DFT results

substitutional W on Ni sites at the (101) twin boundary of MnP-type NiSi, solute on the Ni site 1.7 Å away from the interface plane, boundary area of 1.01 nm² per solute atom by DFT-r2SCAN (remark: not checked against measurements) → E_seg vs. substitutional solute in bulk NiSi (E_seg < 0: segregation favored) 0.20 eV